Computed values

Compound, Space group, System, Method, Remark, Result
N₂H₄ adsorbed at Rh(111) with 2.5 nm⁻² of pre-adsorbed Me-amd, -, "1.57 nm² cell, Me-amd: N,N'-dimethylacetamidinate", rev-vdW-DF2, this method missed its lab check on clean surfaces; the clean surface's cell may differ in width, "change in adsorbate binding energy from the clean surface (positive = weakened, negative = strengthened) 0.28 eV"
α-cristobalite SiO₂(101) at a coverage of 4.9 NH₂ nm⁻², -, "band of the symmetric N-H stretch of NH2 bonded to Si (2 modes per cell) at the reacting site after the step N-H* + HfCl4 → N-HfCl3* + HCl, lateral cell size 1.6 nm²", rev-vdW-DF2, not checked against measurements; one of several forms of this termination; the product may have lower forms, out-of-plane IR intensity per cell 9.7 km/mol
non-crystalline Ga-Zn oxide of metal composition Ga:Zn = 5:1, -, "Ga atom (bonded to 5 O; 2.39 Å from the defect) at interstitial H (charge +1; as a hydroxyl; nearest metals Ga at 2.3 Å, Ga at 2.4 Å, Ga at 2.6 Å, Zn at 2.6 Å and Ga at 3.1 Å)", LAK on r²SCAN geometries, such values missed their lab check; a learned potential made the glass, ⁷¹Ga quadrupole coupling C_Q (eQV_zz/h) 7.4 MHz
O-vacancy center plus extra F in the near-interface region of the HfO₂/Si(001) structure, -, d = 6.5 Å from interface 1 (upper Si(001)/a-HfO₂ interface) into amorphous HfO₂, HISS, one site in one model; a lower structure may be missing; not checked against measurements, "passivation energy E_pass vs. molecular F₂ (E_F = E_v + E_g/2 of Si, exothermic if negative) -5.83 eV; reaction energy for passivation by HF with release of 1/2 H₂ (E_F at Si mid-gap, negative = exothermic) -2.79 eV"
baddeleyite (ZrO₂), -, "N at the O position paired with Ga at the Zr position, charge -1, spin 1/2, on the O site with 3 Zr at a mean 2.09 Å, about C1 symmetry, nucleus: O with 1 Ga at 1.93 Å and 2 Zr at 2.01 to 2.13 Å, 2.82 Å from the atom with the most spin", PBEsol on HSE06 geometries, this charge is never the stable one, ¹⁷O Fermi contact term -3.37 MHz; anisotropic part b of the ¹⁷O hyperfine interaction (A∥ = a_iso + 2b) -2.81 MHz; ¹⁷O quadrupole coupling constant -1.83 MHz; spin density integrated over the atom's Voronoi cell 0.016 electrons
amorphous Ga-Zn oxide (Ga:Zn = 1:2), -, "O atom (bonded to 2 Ga and 1 Zn; 3.29 Å from the defect) at interstitial H (charge +1; as a hydroxyl; nearest metals Ga at 2.5 Å, Zn at 2.5 Å, Zn at 2.8 Å, Ga at 3.0 Å and Zn at 3.3 Å)", LAK on r²SCAN geometries, such values missed their lab check; a learned potential made the glass; includes a lasting rearrangement of the glass, oxygen-17 quadrupolar coupling C_Q 4.61 MHz
the aqueous cleavage of the Si-N bond of Si(CH3)(NH2)2-NHSiH3 (a cluster model of SiCN) by HF with HCl, -, "3 further explicit waters, etchant at 1 mol/L, its parts already together, associative path", PBE0-D3(BJ)/SMD//B3LYP-D4, "this method missed its lab check; in ωB97M-V/SMD it lies below a neighboring minimum, so is no barrier from that side", "Gibbs free energy change from the isolated reactants to the second transition state (involving 2 H transfers) at 25 °C -56.0 kJ mol⁻¹; ΔG(TS3, H transfer) vs. separated reactants at 25 °C -55.0 kJ mol⁻¹"
amorphous In-Zn oxide (In:Zn = 1:3), -, "O atom (bonded to 1 In and 3 Zn; 3.44 Å from the defect) at an O vacancy holding one H (charge +1; as H on metal; the missing O was bonded to 4 Zn; nearest metals Zn at 1.9 Å, Zn at 2.0 Å, Zn at 2.0 Å, Zn at 3.0 Å and Zn at 3.5 Å)", LAK on r²SCAN geometries, such values missed their lab check; a learned potential made the glass, oxygen-17 quadrupolar coupling C_Q 1.43 MHz
individual Y atom on the (100) surface of Pd, -, -, DFT (PBEsol), -, energy change on exchange with a surface atom -0.288 eV
"H-covered Si(001)-2×1, strained by −3.0% in its plane", -, "neutral S atom on Si's site, 2.22 nm² cell", r²SCAN+rVV10, "a carrier lies partly on the slab's underside; a state is metallic, and so sensitive to the k-mesh", "mean length of the S atom's bonds to the host (in the top atomic layer, without that site's H) 2.30 Å"
non-crystalline In-Ga oxide of metal composition In:Ga = 1:2, -, "Ga atom (bonded to 5 O; 3.72 Å from the defect) at an O vacancy holding one H (charge -1; as H on metal; the missing O was bonded to 2 In and 2 Ga; nearest metals In at 1.8 Å, Ga at 2.0 Å, In at 2.1 Å, Ga at 2.5 Å and Ga at 3.7 Å)", DFT (r2SCAN), "such values missed their lab check; a learned potential made the glass; metals trap two of the electrons, and in HSE06 such forms are almost never as stable as charge +1", ⁷¹Ga quadrupole coupling C_Q (eQV_zz/h) -15.7 MHz; asymmetry parameter of the nuclear quadrupole interaction 0.47
fragmentation of surface-bound Ni(cyclo[C(CHCH₃)CHCHCHCH]) into Ni and cyclo[C(CHCH₃)CHCHCHCH] adsorbates on aluminum-terminated NiAl(100), -, -, harmonic transition-state theory on rev-vdW-DF2, this method missed its lab check on barriers; the saddle is mainly another motion than the bond's breaking, "log10 of the forward rate constant in s⁻¹ at 200 °C 6.3; log10 of the forward rate constant in s⁻¹ at 300 °C 7.4; log10 of the forward rate constant in s⁻¹ at 400 °C 8.2; log₁₀(k_−1/s⁻¹), reverse step, per site with θ = 1 for each reacting adsorbate, T = 300 °C 6.8"
amorphous In-Ga-Zn oxide (In:Ga:Zn = 5:1:6), -, "In atom (bonded to 5 O; 3.00 Å from the defect) at interstitial H (charge +1; as a hydroxyl; nearest metals Zn at 2.4 Å, Zn at 2.4 Å, In at 2.6 Å, Ga at 2.7 Å and In at 2.9 Å)", LAK on r²SCAN geometries, "such values missed their lab check, which had only other elements; a learned potential made the glass", C_Q (e²qQ/h) of ¹¹⁵In 197 MHz
the first intermediate in the aqueous cleavage of the Si-N bond of Si(NHSiH3)F2-NHSiH3 (a cluster model of silicon nitride) by H2PO4⁻, -, "3 further explicit waters, etchant at 1 mol/L, associative path; at this point: adduct", B3LYP-D4/C-PCM, -, silicon–nitrogen separation along the bond to the leaving group 1.747 Å; Si-O bond length (entering group) 1.711 Å; ∠(new ligand–central atom–leaving group) 115 °
Al7BN8, Cm, "Nb on Al's site, an ordered alloy, on the 4b site with 4 N neighbours at a mean 1.90 Å, with the pure elements as reservoirs", rev-vdW-DF2 with HSE06 band edges, not checked against measurements, formation energy (E_F = E_g/2) 2.55 eV; most stable charge state with the Fermi level at midgap 2 e
trigonal Cu₂Al₃, P3̄m1, "free-standing (0001) slab, 2.99 nm thick,, 30 atomic layers thick, terminated on each side by Al 0.95 Å above the next Cu plane before relaxation, current in the [112̄0] direction at 300 K", PBEsol on rescaled r²SCAN geometries, "not checked against measurements; run without spin, though it may be magnetic", ballistic conductance per unit width G/W 24.2 G₀/nm; conductance per unit cross-section in the ballistic limit 0.626 ×10¹⁵ S/m²; Sharvin conductance per unit area relative to the bulk value 1.08; conductivity relative to bulk at the same constant relaxation time 0.826
monoclinic HfO₂, -, "N at the O position paired with N at the O position, O sites: CN = 3 to Hf, d_avg = 2.08 Å, and CN = 3 to Hf, d_avg = 2.08 Å, M = 2 μB (q = +2), 1 μB (q = +1)", HISS, "the spin is unsure; such barriers missed their lab check, and real ones can be far lower", "classical e⁻ capture barrier (CCD curve crossing, q_initial = +2) 1.06 eV; Marcus electron-capture barrier, q = +2 0.81 eV"
MgO, Fm-3m, "F on O's site next to a vacancy of Mg, charge 0, spin 1/2, about C4v symmetry, nucleus: O with 6 Mg at 2.08 to 2.14 Å, 2.94 Å from the atom with the most spin, mean of 4 alike", r²SCAN on HSE06 geometries, "HSE06, which gave the structure, may spread the hole too far; in a test radical the isotropic part was over 25% off the all-electron value", ¹⁷O Fermi contact term -3.82 MHz; anisotropic part b of the ¹⁷O hyperfine interaction (A∥ = a_iso + 2b) -5.93 MHz
extra nickel atom in amorphous SiOₓ where x = 1.5, -, "q = 0, ensemble mean over amorphous models, lowest-energy site in each", DD-PBE0 on r²SCAN geometries, not checked against measurements; the glass is a bond-switching model, insertion energy relative to an isolated Ni atom -0.90 eV
SiH₃CH₃(ads) → SiH₂CH₃(ads) + H(ads) over EtCp-precovered (1.9 per nm²) Co/Si-terminated CoSi(100), -, simulation cell of 1.56 nm² in the surface plane, harmonic transition-state theory on rev-vdW-DF2, this method missed its lab check on clean surfaces' barriers; it may split as it lands, log10 of the forward rate constant in s⁻¹ at 200 °C 11.8; log10 of the forward rate constant in s⁻¹ at 300 °C 12.0; log10 of the forward rate constant in s⁻¹ at 400 °C 12.1
amorphous In-Ga-Zn oxide (In:Ga:Zn = 3:2:1), -, metal with a share of the trapped electrons at an O vacancy holding one H (charge -1; with two electrons trapped on metals), LAK on r²SCAN geometries, such values missed their lab check; a learned potential made the glass; most sites may ionize in a larger cell; some sites include a lasting rearrangement of the glass; most sites are probably less stable than at charge +1, "magnitude of the ⁷¹Ga quadrupole coupling constant C_Q, averaged over 18 sites where the metal is Ga 24.2 MHz; smallest magnitude of the ⁷¹Ga quadrupole coupling constant C_Q over 18 sites where the metal is Ga 5.8 MHz; largest magnitude of the ⁷¹Ga quadrupole coupling constant C_Q over 18 sites where the metal is Ga 49.2 MHz; site-to-site variation (1σ) in the magnitude of the ⁷¹Ga nuclear quadrupole coupling constant C_Q among 18 gallium sites 11.7 MHz; mean ⁷¹Ga NQCC magnitude C_Q, averaged over the 13 sites bonded to 3 O 25.3 MHz; mean ⁷¹Ga NQCC magnitude C_Q, averaged over the 3 sites bonded to 4 O 11.7 MHz"
hexagonal Y, P6₃/mmc, "decohesion between adjacent (101̄1) planes, cut across the 2.32 Å interlayer gap", DFT (r2SCAN), "a lower, probably false magnetic state was set aside", areal density of broken bonds 29.1 per nm²; longitudinal elastic constant normal to the plane 73 GPa
Si₂Cl₆ adsorbate on the Ni/Si-terminated NiSi(111) surface carrying 1.9 C2H5C5H4 per nm², -, simulation cell of 1.54 nm² in the surface plane, optB88-vdW//rev-vdW-DF2, the same calculation in rev-vdW-DF2 missed its lab check on clean surfaces, adsorption energy E_ads (negative = bound) -0.84 eV
cubic BAs, F4̄3m, "pulled along [100] under a steady isostatic pressure of 4 GPa, otherwise free to deform, stress and strain zeroed after pressurization", RPBE, not checked against measurements, ideal strength in tension (first peak of the true stress vs. strain curve) 51.1 GPa; engineering strain corresponding to the ideal tensile strength 32.5 %
beta-Ga2O3, C2/m, "Cd on Ga's site, on the Ga site with 6 O neighbours at a mean 2.00 Å, net spin 2 μB at charge +1 and 1 μB at charge 0", DFT (r2SCAN), such energies were too low in their lab check, vertical emission energy for radiative electron capture at charge state +1 2.46 eV
gaseous B(OEt), -, name: ethoxoboron, binary-encounter-Bethe (BEB) theory on G0W0 levels//ωB97X-D3(BJ), not checked against measurements, total electron-impact ionization cross section Q_ion(10 eV) 0.140 Å²; total electron-impact ionization cross section Q_ion(12 eV) 0.502 Å²; total electron-impact ionization cross section Q_ion(15 eV) 1.21 Å²; total electron-impact ionization cross section Q_ion(20 eV) 3.02 Å²; total electron-impact ionization cross section Q_ion(30 eV) 5.88 Å²; total electron-impact ionization cross section Q_ion(50 eV) 8.34 Å²
non-crystalline In-Ga oxide of metal composition In:Ga = 1:1, -, "Ga atom (bonded to 4 O at 1.82 to 1.91 Å) (the 2nd highest in coupling of 3 such), quenched sample no. 6, free of defects", HSE06 on r²SCAN geometries, such values missed their lab check; a learned potential made the glass, ⁷¹Ga quadrupole coupling C_Q (eQV_zz/h) 12.9 MHz
α-Al₂O₃, R3̄c, "Zn at the Al position paired with C at the Al position, charge +2, spin 1, about C1 symmetry, nucleus: C with 3 O at 1.28 to 1.30 Å, part of the defect, 2.81 Å from the atom with the most spin", DD-PBE0 on HSE06 geometries, -, isotropic HFCC for ¹³C -0.05 MHz; b(¹³C) (where A∥ = a + 2b) 0.55 MHz; spin density integrated over the atom's Voronoi cell 0.001 electrons
amorphous In-Ga-Zn oxide (In:Ga:Zn = 2:1:2), -, "O atom (bonded to 2 In and 2 Zn; 3.43 Å from the defect) at an O vacancy with one H 2.9 Å away (charge -1; as H on metal; the missing O was bonded to 2 Ga and 1 Zn; the metals nearest to the vacant site are In at 2.1 Å, In at 2.1 Å, Zn at 2.2 Å, Zn at 3.3 Å and Ga at 3.4 Å)", LAK on r²SCAN geometries, "such values missed their lab check; a learned potential made the glass; it may ionize in a larger cell; metals trap two of the electrons, and in HSE06 such forms are almost never as stable as charge +1; includes a lasting rearrangement of the glass", oxygen-17 quadrupolar coupling C_Q -2.27 MHz
4H-SiC, -, "interstitial H atom paired with Mg at the Si position, at the k site of the Si sublattice, magnetization 2 μB (charge state +1) and 1 μB (charge state 0), metastable geometry in charge state +1", r²SCAN + one-dimensional multiphonon theory with HSE06 coupling, "one charge would lose its carrier to a band; such values missed their lab check badly, and real capture can be far faster", "hole-capture cross section of the 0 charge state at 300 K, direct multiphonon process 3.4e-15 cm²"
HfO₂ in the tetragonal P42/nmc phase with 6.25% lanthanum and 6.25% vanadium substitution on the cation sublattice, -, "fully relaxed Hf₂₈La₂V₂O₆₄ supercell, one special quasi-random structure", r²SCAN+rVV10, "this method missed its lab check; the tetragonal cell is distorted, and is tetragonal only on average", energy referenced to the polar Pca21 structure -20.8 meV per formula unit
diamond cubic Si, Fd3̄m, "substitutional Te paired with substitutional Sn, charge +1, spin 1/2, about C3v symmetry, nucleus: Si with 4 Si at 2.35 to 2.36 Å, 5.74 Å from the atom with the most spin, mean of 3 alike", hybrid DFT (HSE06), probably depends on the cell's size; the isotropic part lacks core polarization, eigenvalue of A(²⁹Si) closest to zero -17.8 MHz; intermediate-magnitude principal value of the ²⁹Si hyperfine tensor -18.0 MHz; ²⁹Si principal hyperfine coupling constant of largest magnitude -18.6 MHz